First-principles data

## MnPt5 in P4/mmm
r²SCAN results
remark: not the ground state
calculated density: 18.84 g/cc
average nearest-neighbor distance ⟨dNN⟩: 2.743 angstrom
lattice constant a: 2.781 angstrom
unit-cell parameter c: 11.74 angstrom
mean distance d_avg of the 12 nearest atoms from the Mn site: 2.730 angstrom

## Al4PtCo2 in R-3m
r²SCAN results
calculated density: 7.437 g/cc
average nearest-neighbor distance ⟨dNN⟩: 2.427 angstrom
lattice constant a: 4.082 angstrom
unit-cell parameter c: 19.53 angstrom
mean distance d_avg of the 14 nearest atoms from the Pt site: 2.681 angstrom

## SnW5 in Cmmm
r²SCAN results
calculated density: 17.35 g/cc
average nearest-neighbor distance ⟨dNN⟩: 2.742 angstrom
lattice constant a: 4.497 angstrom
b-axis lattice constant: 13.59 angstrom
unit-cell parameter c: 3.251 angstrom
mean first-shell distance at the W site: 2.935 angstrom

## MoBi2O6 in I-42m
GGA-PBEsol results
calculated density: 7.239 g/cc
average nearest-neighbor distance ⟨dNN⟩: 2.036 angstrom
lattice constant a: 4.202 angstrom
unit-cell parameter c: 15.85 angstrom
mean distance d_avg of the 6 nearest atoms from the Bi site: 2.374 angstrom
measured: MoBi2O6 (koechlinite, Pca21): density = 8.28 g/cm³ (X-ray density)

## V2TaC2 in C2/c
r²SCAN results
calculated density: 9.154 g/cc
average nearest-neighbor distance ⟨dNN⟩: 2.022 angstrom
lattice constant a: 5.212 angstrom
b-axis lattice constant: 8.759 angstrom
unit-cell parameter c: 5.217 angstrom
angle β between the conventional lattice vectors a and c: 110.8 deg

## C26H12Se8 in P-1
rVV10 results
calculated density: 2.535 g/cc
average nearest-neighbor distance ⟨dNN⟩: 1.320 angstrom
lattice constant a: 6.395 angstrom
b-axis lattice constant: 13.52 angstrom
unit-cell parameter c: 15.27 angstrom
mean distance d_avg of the 2 nearest atoms from the Se site: 1.904 angstrom

## MnIr5 in Pm, pressurized to 4 GPa
GGA-PBEsol results
calculated density: 20.82 g/cc
average nearest-neighbor distance ⟨dNN⟩: 2.635 angstrom
mean distance d_avg of the 12 nearest atoms from the Mn site: 2.650 angstrom

## SnZnGeO5 in C2/c
r²SCAN results
calculated density: 5.367 g/cc
average nearest-neighbor distance ⟨dNN⟩: 1.822 angstrom
lattice constant a: 7.640 angstrom
b-axis lattice constant: 8.367 angstrom
unit-cell parameter c: 7.481 angstrom
angle β between the conventional lattice vectors a and c: 119.4 deg

## Mo5Ti3 in Imm2
r²SCAN results
calculated density: 8.217 g/cc
average nearest-neighbor distance ⟨dNN⟩: 2.661 angstrom
lattice constant a: 3.155 angstrom
b-axis lattice constant: 4.503 angstrom
unit-cell parameter c: 17.73 angstrom
mean distance d_avg of the 14 nearest atoms from the Ti site: 2.922 angstrom

## Pd3O8 in R-3
r²SCAN results
calculated density: 6.141 g/cc
average nearest-neighbor distance ⟨dNN⟩: 1.655 angstrom
lattice constant a: 6.710 angstrom
unit-cell parameter c: 9.306 angstrom
mean distance d_avg of the 6 nearest atoms from the Pd site: 2.090 angstrom

## Ni2AgAl4 in R3m
r²SCAN results
calculated density: 5.600 g/cc
average nearest-neighbor distance ⟨dNN⟩: 2.526 angstrom
lattice constant a: 2.798 angstrom
unit-cell parameter c: 43.73 angstrom
mean distance d_avg of the 12 nearest atoms from the Ag site: 2.774 angstrom

## Ba2HfGeO6 in P4/mmm
GGA-PBEsol results
calculated density: 7.760 g/cc
average nearest-neighbor distance ⟨dNN⟩: 2.139 angstrom
lattice constant a: 4.093 angstrom
unit-cell parameter c: 7.941 angstrom
mean distance d_avg of the 6 nearest atoms from the Hf site: 2.067 angstrom

## ZrCu2Te3 in Imm2
r²SCAN results
calculated density: 5.784 g/cc
average nearest-neighbor distance ⟨dNN⟩: 2.617 angstrom
lattice constant a: 4.354 angstrom
b-axis lattice constant: 12.83 angstrom
unit-cell parameter c: 6.178 angstrom
mean distance d_avg of the 4 nearest atoms from the Zr site: 2.778 angstrom

## Cd2AgSc in Fm-3m
GGA-PBEsol results
calculated density: 8.198 g/cc
average nearest-neighbor distance ⟨dNN⟩: 2.918 angstrom
lattice constant a: 6.739 angstrom
mean distance d_avg of the 8 nearest atoms from the Cd site: 2.918 angstrom

## SnZn2PbS4 in Pmmm
r²SCAN results
calculated density: 5.776 g/cc
average nearest-neighbor distance ⟨dNN⟩: 2.736 angstrom
lattice constant a: 3.895 angstrom
b-axis lattice constant: 5.505 angstrom
unit-cell parameter c: 7.842 angstrom
mean distance d_avg of the 6 nearest atoms from the Zn site: 2.760 angstrom

## CrSn4C5 in P3m1
r²SCAN results
calculated density: 6.425 g/cc
average nearest-neighbor distance ⟨dNN⟩: 2.113 angstrom
lattice constant a: 3.508 angstrom
unit-cell parameter c: 14.23 angstrom
mean distance d_avg of the 4 nearest atoms from the Cr site: 2.053 angstrom